Simulation summary

bare W(110) vs. a-SiO2 (4.1 OH/nm²), initial uptake of tetrakis(dimethylamido)zirconium after the inhibitor bis(dimethylamino)dimethylsilane (100 Pa; a layer with a one-molecule gap in each cell wherever it stays), precursor at 10 Pa / transition-state theory on r2SCAN+rVV10 (no better than guessing on published processes) (remark: this method missed its lab check on sticking probabilities; first steps on ideal surfaces, not a film's selectivity; one patch of a glass that a learned potential made; the slab has a lower form; this approach missed its lab check on selectivity; uptake on SiO2 may be too high; uptake on W(110) may be too high) / log10 of the uptake rate on W(110) over that on SiO2 (150 °C): 0.0 / log10 of the uptake rate on W(110) over that on SiO2 (250 °C): 0.0 / log10 of the uptake rate on W(110) over that on SiO2 (350 °C): 0.0